When AlTlSb2 (I-42d) is calculated with DFT-LDA, the G_VRH is 24.15 GPa, the polycrystalline Young's modulus (Hill) is 61.86 GPa, the elastic constant C11 is 68.61 GPa, the elastic constant C12 is 35.71 GPa, the elastic constant C13 is 36.38 GPa and the elastic constant C33 is 69.21 GPa.
When Zn2CdHg3O6 (P1, triclinic) is calculated with MACE-MPA-0+D3(BJ) (machine-learned potential), the G_VRH is 14.81 GPa, the polycrystalline Young's modulus (Hill) is 42.34 GPa, the largest normal-mode wavenumber at the simulation cell's Brillouin-zone center is 490.9 cm⁻¹, the energy relative to the composition-weighted average of ZnCd2O3 and ZnHg2O3 in their Cc forms is 2.131 meV/atom, the Poisson's ratio (Hill) is 0.430 and the longitudinal wave speed cL in a polycrystal is 3.802 km s⁻¹.
When Ta3Mo3Ge2Si (P-62m, hexagonal) is calculated with SevenNet-0 (machine-learned potential), the G_VRH is 34.56 GPa, the polycrystalline Young's modulus (Hill) is 97.38 GPa, the elastic constant C11 is 228.1 GPa, the elastic constant C12 is 162.6 GPa, the elastic constant C13 is 158.3 GPa and the elastic constant C33 is 195.6 GPa.
We ran MACE-MPA-0 (machine-learned potential) on Ti3Ta3C2N4 (P3m1, trigonal) and found that its G_VRH is 79.13 GPa, its polycrystalline Young's modulus (Hill) is 217.8 GPa, its elastic constant C11 is 450.4 GPa, its elastic constant C12 is 228.2 GPa, its elastic constant C13 is 218.3 GPa and its elastic constant C33 is 419.8 GPa.
When CdZn2WAs4 (I-42m, tetragonal) is calculated with MACE-MPA-0 (machine-learned potential), the G_VRH is 15.45 GPa, the polycrystalline Young's modulus (Hill) is 42.75 GPa, the elastic constant C11 is 74.40 GPa, the elastic constant C12 is 54.32 GPa, the elastic constant C13 is 53.84 GPa and the elastic constant C33 is 77.12 GPa.
When MgCd5S4Te2 (Cm, monoclinic) is calculated with DFT (PBEsol), the G_VRH is 15.27 GPa, the polycrystalline Young's modulus (Hill) is 41.71 GPa, the Poisson's ratio (Hill) is 0.366, the longitudinal wave speed cL in a polycrystal is 3.828 km s⁻¹, the S-wave velocity of the polycrystalline material is 1.762 km s⁻¹ and the Debye temperature derived from elastic moduli is 196.3 K.
When MnZrF6 (R-3, rhombohedral) is calculated with DFT (PBEsol), the G_VRH is 22.19 GPa, the polycrystalline Young's modulus (Hill) is 51.94 GPa, the elastic constant C11 is 52.71 GPa, the elastic constant C12 is -1.31 GPa, the elastic constant C13 is 22.16 GPa and the elastic constant C33 is 53.43 GPa.
When Cs3NaSe (Pm-3m, cubic) is calculated with SOGGA, the G_VRH is 3.86 GPa, the polycrystalline Young's modulus (Hill) is 9.89 GPa, the elastic constant C11 is 19.46 GPa, the elastic constant C12 is 1.60 GPa and the elastic constant C44 is 2.02 GPa.
When HfTa2NbC4 (Pmmm, orthorhombic) is calculated with PET-OMAD-S (machine-learned potential), the G_VRH is 155.0 GPa, the polycrystalline Young's modulus (Hill) is 392.6 GPa, the Poisson's ratio (Hill) is 0.266, the longitudinal wave speed cL in a polycrystal is 6.218 km s⁻¹, the S-wave velocity of the polycrystalline material is 3.509 km s⁻¹ and the Debye temperature derived from elastic moduli is 518.9 K.
We ran MACE-MPA-0 (machine-learned potential) on YNi4Al (Cmmm) and found that its G_VRH is 64.65 GPa, its polycrystalline Young's modulus (Hill) is 167.4 GPa, its Poisson's ratio (Hill) is 0.294, its longitudinal wave speed cL in a polycrystal is 5.687 km s⁻¹, its S-wave velocity of the polycrystalline material is 3.070 km s⁻¹ and its Debye temperature derived from elastic moduli is 421.8 K. In the lab, YNi4Al (Haucke compound, P6/mmm) shows a Debye temperature of 449.4 K (polycrystal, calorimetric, low-temperature calorimetry).
We ran SevenNet-l3i5 (machine-learned potential) on CsKRbBiF6 (R3, rhombohedral) and found that its G_VRH is 11.17 GPa, its polycrystalline Young's modulus (Hill) is 29.10 GPa, its elastic constant C11 is 45.33 GPa, its elastic constant C12 is 22.20 GPa, its elastic constant C13 is 16.53 GPa and its elastic constant C33 is 28.76 GPa.
When CaMgBi (I4/mmm, tetragonal) is calculated with PET-OMAD-S (machine-learned potential), the G_VRH is 22.31 GPa, the polycrystalline Young's modulus (Hill) is 56.09 GPa, the elastic constant C11 is 66.11 GPa, the elastic constant C12 is 34.49 GPa, the elastic constant C13 is 16.68 GPa and the elastic constant C33 is 78.30 GPa.
When ordered Ga0.5Al0.5P0.75Sb0.25 (P3m1, trigonal) is calculated with DFT (PBEsol), the G_VRH is 38.04 GPa, the polycrystalline Young's modulus (Hill) is 97.46 GPa, the elastic constant C11 is 127.1 GPa, the elastic constant C12 is 53.57 GPa, the elastic constant C13 is 37.81 GPa and the elastic constant C33 is 155.3 GPa.
We ran EAM (force field) on Ni3CuAl2 (P3m1, trigonal) (remark: doubtful: it relaxed to a cell whose proportions differ from the given one's by over 8%) and found that its G_VRH is 36.36 GPa, its polycrystalline Young's modulus (Hill) is 95.47 GPa, its elastic constant C11 is 129.6 GPa, its elastic constant C12 is 66.35 GPa, its elastic constant C13 is 50.33 GPa and its elastic constant C33 is 173.8 GPa.
We ran PET-OMAD-S+D3(BJ) (machine-learned potential) on Al2CS (P-4m2, tetragonal) and found that its G_VRH is 63.62 GPa, its polycrystalline Young's modulus (Hill) is 162.4 GPa, its elastic constant C11 is 244.7 GPa, its elastic constant C12 is 29.56 GPa, its elastic constant C13 is 88.30 GPa and its elastic constant C33 is 186.4 GPa.
When RbK2P (Fm-3m, cubic) is calculated with PET-MAD-S 1.6 (machine-learned potential), the G_VRH is 6.78 GPa, the polycrystalline Young's modulus (Hill) is 18.11 GPa, the elastic constant C11 is 21.88 GPa, the elastic constant C12 is 16.56 GPa, the elastic constant C44 is 12.44 GPa and the Poisson's ratio (Hill) is 0.335.